When CdZnTe2 in P-4m2 is calculated with DFT (r2SCAN), the density is 5.66 g/cm³, the energy above competing phases is 13 meV/atom and the cohesive energy is 2.33 eV/atom.
We ran HSE06 with spin-orbit coupling where it matters, at 300 K on HgCdSeS in R3m and found that its density-of-states mass of the holes in HSE06 is 0.49 mₑ.
When CaLu2ZrN4 in Fmm2 is calculated with DFT (r2SCAN), the density is 8.38 g/cm³, the energy above competing phases is 42 meV/atom and the cohesive energy is 6.32 eV/atom.
We ran r2SCAN, with faces that a learned potential relaxed and DFT didn't on LiInSi2O6 in C2/c (face: (1 1 -1)) and found that its formation energy of a 5 nm particle, from slabs that a learned potential relaxed and DFT didn't is -2.538 eV per atom.